{"compound": "zinc blende GaN with Mg on 25% of the cation sites and Si on 25% of the cation sites", "system": "stress-free, one quasi-random Ga24Mg12Si12N48 cell", "method": "HSE06 on r2SCAN+rVV10 geometries", "remark": "this method missed its lab check", "calculated band gap (counting any defect levels) [eV]": 3.12}
{"compound": "pair of neutral Sc and Hg atoms in vacuum", "system": "lowest electronic state found, relative to the separate atoms", "method": "scalar-relativistic r2SCAN", "remark": "not checked against measurements", "interatomic potential at 2.2 Å [eV]": 1.335, "interatomic potential at 2.4 Å [eV]": 0.391, "interatomic potential at 2.6 Å [eV]": 0.014, "interatomic potential at 2.8 Å [eV]": -0.147}
{"compound": "gas-phase abstraction Ir(acac)(CO)2 + Cl → Ir(CH3C(O)CHC(CH2)O)(CO)2 + HCl", "system": "acac: acetylacetonate", "method": "ωB97X-D3(BJ)", "Ir Hirshfeld charge (first product) [e]": 0.09, "d(Cl–H) of the new bond in the second product [Å]": 1.28, "second-product Mayer bond order for the newly created Cl–H bond": 0.99, "Hirshfeld charge on Cl in the second product [e]": -0.13}
{"compound": "oxygen vacancy with incorporated nitrogen near the interface between amorphous Al2O3 and the amorphous InGaZnO4 beneath it", "system": "0.6 Å into the amorphous Al2O3 from interface 1", "method": "DFT-HSE06", "remark": "one site in one model; its depth differs with its charge", "total spin magnetic moment (q = +1) [Bohr magnetons]": 0.00, "shortest bond length of the N atom, to O, charge state +1 [Å]": 1.52, "q_IAO(N), charge state +1 [e]": -0.56}
{"compound": "the reaction HCHO* → HCO* + H* on Ni/Si-terminated NiSi(010) (axes b < a < c)", "method": "rev-vdW-DF2", "remark": "not checked against measurements", "reaction energy for separately adsorbed reactants and products [eV]": 0.31}
{"compound": "fragmentation of a free Ti(NH2) molecule into Ti⁺ + NH2⁻ by inelastic electron scattering", "method": "ωB97M-V//ωB97X-D3(BJ)", "remark": "not checked against measurements; unsure, as CCSD(T) disagrees", "thermochemical reaction threshold ΔE(0 K) [eV]": 9.20}
{"compound": "gas-phase dissociation TiPhCl3 → TiCl3 + Ph", "method": "ωB97M-V//ωB97X-D3(BJ)", "remark": "not checked against measurements", "bond dissociation energy at 0 K [eV]": 2.49}
{"compound": "phosphosilicate glass with one P to eight Si (modelled as Si32P4O74)", "system": "one Ar atom, at one cell's bottleneck, in a ring of 8 Si, 2 P and 10 O atoms, centred 2.11 Å from the nearest atom of the undisturbed glass, closest contact Ar to O 2.81 Å", "method": "rev-vdW-DF2 on r2SCAN+rVV10 geometries", "remark": "not checked against measurements; the glass is a bond-switching model", "percolation barrier for permeation through the glass, measured from the free gas [eV]": 1.07, "percolation barrier for diffusion through the glass, measured from the deepest site [eV]": 1.27}
{"compound": "Ir on free-standing pristine 1L 1H-MoS2 under +6% biaxial strain (tensile)", "system": "where it lands, in a periodic sheet of 81 atoms", "method": "HSE06+rVV10 on r2SCAN+rVV10 geometries", "HOMO level, with the atom-side vacuum level as zero [eV]": -6.10, "bottom empty electronic level, measured from the vacuum level on the side where the atom sits [eV]": -5.15}
{"compound": "a-InGaZnO (In:Ga:Zn = 1:2:1)", "system": "O atom (bonded to 2 Ga and 1 Zn; 3.83 Å from the defect) at an O vacancy holding one H (charge -1; as H on metal; the missing O was bonded to 1 In, 1 Ga and 1 Zn; nearest metals In at 2.0 Å, Zn at 2.1 Å, Ga at 2.6 Å, Ga at 3.2 Å and Zn at 3.5 Å)", "method": "DFT-r2SCAN", "remark": "not checked against measurements; a learned potential made the glass; metals trap two of the electrons, and in HSE06 such forms are almost never as stable as charge +1; includes a lasting rearrangement of the glass; without the cell's charged background, about 0.2 eV higher per unit of positive charge; with the core hole its sign may differ", "initial-state O 1s core-level binding energy shift relative to the O average in the defect-free film [eV]": 0.36, "defect-induced initial-state shift in the O 1s binding energy of the same atom [eV]": 0.13}
{"compound": "pair of neutral Fe and Rh atoms in vacuum", "system": "lowest electronic state found, relative to the separate atoms", "method": "scalar-relativistic PBE0", "remark": "not checked against measurements", "interatomic potential at 0.25 Å [eV]": 11817.4, "interatomic potential at 0.3 Å [eV]": 7573.9, "interatomic potential at 0.35 Å [eV]": 5083.2, "interatomic potential at 0.4 Å [eV]": 3532.6, "interatomic potential at 0.45 Å [eV]": 2522.5, "interatomic potential at 0.5 Å [eV]": 1851.8}
{"compound": "amorphous InGaZnO4", "system": "In atom (neighbours O at 2.09, 2.13, 2.17 and 2.20 Å; nearest metal In at 3.14 Å; 2.19 Å from the defect) with the most spin in its sphere at an O vacancy (charge +1; the missing O was bonded to 2 In, 1 Ga and 1 Zn; nearest metals In at 2.1 Å, In at 2.2 Å, Ga at 2.4 Å, Zn at 2.5 Å and In at 3.2 Å)", "method": "HSE06 on r2SCAN geometries", "remark": "a learned potential made the glass; this form is never the stable one in HSE06", "l = 0 component of the spin population in the atom's PAW augmentation sphere [electrons]": 0.095, "spin-up minus spin-down p occupancy of the atom's PAW sphere [electrons]": 0.048, "spin-up minus spin-down d occupation in the atom's PAW sphere [electrons]": 0.011}
{"compound": "tetragonal SrTiO3", "space_group": "I4/mcm", "system": "Mg on Ti's site, charge -1, spin 1/2, about C1 symmetry, nucleus: O with 2 Ti at 1.88 to 2.03 Å and 2 Sr at 2.63 to 2.66 Å, 2.77 Å from the atom with the most spin", "method": "r2SCAN on HSE06 geometries", "remark": "this charge is never the stable one; some of the distortion may be the host's own", "¹⁷O NQCC [MHz]": -1.07, "spin density integrated over the atom's Voronoi cell [electrons]": 0.023}
{"compound": "hydrogenated amorphous silicon carbide (SiC:H) with 42% H (modelled as Si40C44H60)", "system": "reaction Si-Si + HF → Si-F + H-Si of one molecule with one Si-Si bond, at one 2.48 Å bond picked as typical, with the attacked Si bonded to 3 C and 1 Si, and the leaving Si to 3 C and 1 Si at angles of 99°, 107° and 110° to the bond, at the transition state", "method": "r2SCAN+rVV10", "remark": "the glass is a bond-switching model; other bonds change too; the highest of 2 saddles", "Bader atomic charge Q of the attacked silicon centre [e]": 2.03, "Bader charge on the leaving Si atom [e]": 2.30, "partial charge (Bader) on the molecule's F [e]": -0.76, "Bader effective charge of the H atom that undergoes transfer [e]": 0.26}
{"compound": "(2×1)-reconstructed Si0.5Ge0.5(100) with each dimer atom capped by one H", "system": "SiH4 adsorbed, 1.22 nm² cell", "method": "r2SCAN+rVV10", "remark": "one random arrangement of the alloy", "difference in cell dipole moment, after minus before adsorption (positive if its positive end points outward) [e Å]": 0.01, "ZPE correction to the adsorption energy [eV]": 0.03, "entropy of adsorption in the harmonic approximation at 250 °C and 1 bar [J/(mol K)]": -103}
{"compound": "gas-phase reaction CH3C(O)OH + Si(NH2)(OSiH3)3 → NH3 + Si(OSiH3)3(OC(O)(CH3))", "system": "second reactant: a molecular model of an amino group on oxide; surface modeled: silicon oxynitride", "method": "transition-state theory with Eckart tunneling on PW6B95-D3(BJ)//ωB97X-D3(BJ)", "remark": "not checked against measurements; overstated, as the saddle lies below the reactants", "log₁₀ of the rate coefficient in cm³ molecule⁻¹ s⁻¹ at 100 °C in the high-pressure limit": -15.9, "log₁₀ of the rate coefficient in cm³ molecule⁻¹ s⁻¹ at 200 °C in the high-pressure limit": -16.2, "log₁₀ of the rate coefficient in cm³ molecule⁻¹ s⁻¹ at 300 °C in the high-pressure limit": -16.3, "log₁₀ of the rate coefficient in cm³ molecule⁻¹ s⁻¹ at 400 °C in the high-pressure limit": -16.4}
{"compound": "8-formula-unit SrZrO3 perovskite supercell with 6 Ca substituted for Sr", "system": "one quasi-random cell, stress-free, space group P21/m, pseudocubic axes a ≤ b ≤ c", "method": "r2SCAN+rVV10", "remark": "not checked against measurements", "lattice parameter a [Å]": 4.020, "lattice parameter b [Å]": 4.027, "c-axis length [Å]": 4.033, "cell volume per formula unit [Å3]": 65.28, "mean metal–anion–metal bridging angle between octahedra [deg]": 147.3, "max. cell-angle deviation from 90° [deg]": 1.6}
{"compound": "gas-phase reaction InEt2(hmds) → InEt(hmds) + Et", "system": "hmds: bis(trimethylsilyl)amido", "method": "a collision-limit estimate on ωB97M(2)//PBE0-D3(BJ)", "remark": "not checked against measurements", "log10 of the upper-bound first-order rate constant (s⁻¹) in the high-pressure limit at 200 °C": -6.8, "log10 of the upper-bound first-order rate constant (s⁻¹) in the high-pressure limit at 300 °C": -2.1, "log10 of the upper-bound first-order rate constant (s⁻¹) in the high-pressure limit at 400 °C": 1.3}
{"compound": "c-silicon", "system": "Te–vacancy pair, net spin 1 μB at charge +1 and 2 μB at charge 0", "method": "DFT-r2SCAN", "remark": "the spin is unsure; the carrier changes its orbital on the way; such barriers missed their lab check, and real ones can be far lower", "Marcus barrier for electron capture in charge state +1 [eV]": 0.18, "Marcus barrier for valence-band hole capture by the 0 charge state [eV]": 0.02}
{"compound": "a-SiO2 with a surface OH coverage of 4.1 per nm²", "system": "reaction O-[C3H9Si]* + Ru(EtCp)2 → O-Ru(EtCp)* + [C3H9Si]EtCp (Ru(EtCp)2 = bis(ethylcyclopentadienyl)ruthenium) at a full inhibitor layer of hexamethyldisilazane (bound by SiMe3(NHSiMe3) + H* → SiC3H9* + SiC3H11N; 2.8 per nm²), 1.45 nm² cell", "method": "r2SCAN+rVV10", "remark": "not checked against measurements; from a constrained structure, not a true saddle; one patch of a glass that a learned potential made; the slab has a lower form", "apparent activation energy relative to the separated reactants [eV]": 3.55, "activation energy from the adsorbed state [eV]": 4.16}
{"compound": "cubic yttrium oxide", "system": "Ta at an interstitial site", "method": "r2SCAN with HSE06 band edges", "remark": "a lower state may be missing; spin-orbit coupling matters here, and is left out; less sure for a partly filled d or f shell; the host's gap may be too narrow", "double donor level (2+/+) above Ev [eV]": 4.18, "double donor level (2+/+) below Ec [eV]": 1.47, "donor level (+/0) above Ev [eV]": 4.50, "donor level (+/0) below Ec [eV]": 1.15, "acceptor level (0/-) above Ev [eV]": 5.02, "acceptor level (0/-) below Ec [eV]": 0.63}
{"compound": "gas-phase reaction TaF5 + H2O2 → Ta(OOH)F4 + HF", "method": "CCSD(T)//ωB97X-D3(BJ)", "remark": "the same calculation in ωB97M-V missed its lab check on transition metals' reaction enthalpies", "enthalpy change of the reaction at 298 K [kJ/mol]": 6.8}
{"compound": "elementary step CH3N* + * → CH2N* + H* on CoSi2(111) with Si termination", "method": "harmonic transition-state theory on rev-vdW-DF2", "remark": "this method missed its lab check on barriers", "lg(k_fwd/s⁻¹) at 200 °C": 6.2, "lg(k_fwd/s⁻¹) at 300 °C": 7.3, "lg(k_fwd/s⁻¹) at 400 °C": 8.0, "log₁₀(k_−1/s⁻¹), reverse step, per site with θ = 1 for each reacting adsorbate, T = 300 °C": 5.5}
{"compound": "a-InZnO (In:Zn = 1:5)", "system": "Zn atom (bonded to 4 O; 3.66 Å from the defect) at an O vacancy (charge 0; the missing O was bonded to 1 In and 4 Zn; nearest metals Zn at 1.7 Å, Zn at 1.7 Å, In at 2.3 Å, Zn at 2.3 Å and Zn at 2.4 Å)", "method": "HSE06 on r2SCAN geometries", "remark": "such values missed their lab check; a learned potential made the glass; it may ionize in a larger cell", "⁶⁷Zn NQCC (C_Q) [MHz]": -17.9}
{"compound": "platinum", "space_group": "Fm-3m", "system": "Cl bound to a monovacancy, vacancies in equilibrium, under 1 bar each of HCl and H2, if no compound forms", "method": "PBEsol on rescaled r2SCAN geometries", "remark": "not checked against measurements; run without spin, though r2SCAN would give the crystal moments", "common logarithm of the equilibrium Cl-to-host atom ratio in solid solution at 100 °C": -51.4, "common logarithm of the equilibrium Cl-to-host atom ratio in solid solution at 400 °C": -30.2, "common logarithm of the equilibrium Cl-to-host atom ratio in solid solution at 800 °C": -20.2}
{"compound": "alpha-titanium", "system": "O at an interstitial site, in the lowest form on its migration path", "method": "RPBE", "remark": "the same calculation in PBEsol missed its lab check", "lowest principal value of the force dipole tensor (positive when it dilates the crystal) [eV]": 1.9, "intermediate eigenvalue of the elastic dipole tensor (positive for lattice expansion) [eV]": 1.9, "largest eigenvalue of the defect force-dipole tensor (positive when the defect expands the lattice) [eV]": 3.6}
{"compound": "bare Mo(110)", "system": "surface Mo atom (bonded to 10 Mo, and to O and Si of the adsorbate; 0.2 Å above the adsorbate-free surface's top heavy atom) beside reacted Si(nPr)(OMe)3 (split into C5H13O2Si (on Mo) and CH3O (on Mo)), coverage 0.65 per nm²", "method": "PBEsol ΔSCF on r2SCAN+rVV10 geometries", "remark": "its lab check passed, but had no case like this; other products may be lower", "molybdenum 3d5/2 electron binding energy below the Fermi level after calibration against a single experimental peak [eV]": 227.83, "Mo 3d5/2 core-level shift with respect to the substrate line [eV]": -0.06}
{"compound": "gaseous AlMe2(NiPr2)", "system": "name: (diisopropylamido)dimethylaluminium", "method": "ωB97X-D3(BJ)", "Al(center)–C(ligand) distance [Å]": 1.958, "aluminum–nitrogen distance [Å]": 1.785, "C-Al-C bond angle [deg]": 120, "smallest C–Al–N bond angle [deg]": 117, "largest angle subtended at Al by C and N [deg]": 123}
{"compound": "gas-phase dissociation acac⁺ (rearranged) → CH3C(O)CHCO + CH3⁺", "system": "parent molecule: the neutral radical of the acetylacetonato ligand", "method": "ωB97M-V//ωB97X-D3(BJ)", "remark": "not checked against measurements", "dissociation energy D_0 [eV]": 2.67}
{"compound": "lone chromium adatom on suspended monolayer graphene with a subnanometre one-ring pore (six C atoms removed) whose 6 edge atoms are each capped by one hydrogen atom", "method": "HSE06+rVV10 on r2SCAN+rVV10 geometries", "remark": "the same calculation in r2SCAN+rVV10 missed its lab check", "depth of the deepest binding site below the free-atom energy (positive if bound) [eV]": 0.42, "energy of the transition state for crossing the sheet, with the free atom as zero [eV]": 1.34, "energy relative to an adatom on the pristine sheet at its deepest site [eV]": -0.17, "saddle-point energy for permeation through the sheet, relative to an adatom on the pristine sheet [eV]": 1.59}
{"compound": "C on S's site in free-standing monolayer GaS", "method": "r2SCAN+rVV10", "remark": "a lower bound, as the guest's own compounds aren't counted; not checked against measurements", "formation energy for q = 0, Ga-rich, with μ_C set by graphite [eV]": 2.99, "formation energy for q = 0, S-rich, with μ_C set by graphite [eV]": 4.45}
{"compound": "orthorhombic antipolar Hf0.5Zr0.5O2 (space group No. 61, Pbca) containing scandium on 12.5% of its cation sites and charge-balancing oxygen vacancies on 3.12% of its O sites", "system": "stress-free, one quasi-random Hf14Zr14Sc4O62 cell", "method": "DFT-PBEsol", "remark": "not checked against measurements", "total energy relative to the ferroelectric orthorhombic phase (Pca21) [meV per formula unit]": -3.3}